Simulation summary

| compound | symmetry | system | functional | WF [eV] |
|---|---|---|---|---|
| MoCoB | Pnma | (2 1 0) surface, no spin | r2SCAN | 4.92 |
| LiNd$_2$S$_3$ | C2/m | (1 3 1) surface | r2SCAN | 2.69 |
| CuGeON | Pmc2$_1$ | (1 1 0) surface | r2SCAN+rVV10 | 5.67 |
| PmHg$_2$Te | Cmcm | (1 5 1) surface | r2SCAN+rVV10 | 3.33 |
| Fe$_5$Ni | Cmmm | (1 5 1) surface | r2SCAN | 4.38 |
| Fe8Al2Ge | C2/m | (20-1) surface | r2SCAN | 4.57 |
| Sc$_3$Se | Cmcm | (1 3 0) surface | r2SCAN | 3.21 |
| Sc$_2$BiTe | R$\bar{3}$m | (10$\bar{1}$7) surface | r2SCAN | 3.76 |
| Ta$_6$CN | P$\bar{3}$1c | (2$\bar{1}$$\bar{1}$2) surface | r2SCAN | 4.39 |
| Ta$_2$Ru | I4/mmm | (0 0 1) surface | r2SCAN | 3.60 |
| SrPd$_6$Sn$_4$ | P$\bar{6}$m2 | (11$\bar{2}$2) surface | r2SCAN+rVV10 | 4.04 |
| BaCu$_2$As$_4$ | Fddd | (1 3 3) surface | r2SCAN | 4.04 |
| Mn$_2$FeGe | F$\bar{4}$3m | (1 1 0) surface | r2SCAN | 4.45 |
| Sc$_9$Ni$_5$Ge$_8$ | Immm | (1 3 2) surface, no spin | r2SCAN | 3.96 |
| Hf$_4$GaN$_2$ | P6$_3$/mmc | (0001) surface | r2SCAN | 4.64 |
| GdTaB$_4$ | P6/mmm | (0001) surface | r2SCAN | 3.37 |
| Nb$_8$Fe | Fmmm | (0 1 0) surface, no spin | r2SCAN | 3.92 |
| Sr$_4$CdTl$_3$ | I4/mmm | (1 0 1) surface | PBEsol | 2.82 |
| ScNiGa$_2$ | Cmcm | (0 1 0) surface, no spin | r2SCAN | 3.45 |
| Nb$_2$VC$_2$ | C2/c | (1 0 $\bar{1}$) surface | r2SCAN | 3.87 |
| Sc2ZnN | Cmcm | (150) surface | r2SCAN | 3.13 |
| Sc$_2$SbTe | R$\bar{3}$m | (10$\bar{1}$7) surface | r2SCAN | 3.79 |
| TlHfTe$_2$ | P$\bar{3}$m1 | (0001) surface | r2SCAN+rVV10 | 2.86 |
| YGe$_2$ | Cmmm | (0 1 0) surface | PBEsol | 4.59 |
| BaAgIn$_6$ | P4/mmm | (1 1 1) surface | r2SCAN | 3.80 |
| pilsenite (Bi$_4$Te$_3$) | - | (10$\bar{1}$7) surface | r2SCAN+D4 | 4.12 |
| Nb$_6$AlSn | Pm$\bar{3}$ | (1 1 1) surface | r2SCAN | 3.81 |
| BaGaGe | P63/mmc | (10-13) surface | r2SCAN+rVV10 | 3.13 |
| Dy$_2$Hg$_3$ | R$\bar{3}$m | (01$\bar{1}$5) surface | r2SCAN | 3.74 |
| LaMg$_2$Ni$_9$ | R$\bar{3}$m | (11$\bar{2}$0) surface | r2SCAN | 3.76 |
| MnFe$_8$ | I4/mmm | (6 3 1) surface | r2SCAN | 4.08 |
| ScGe$_2$ | Cmcm | (1 1 1) surface | LDA | 4.30 |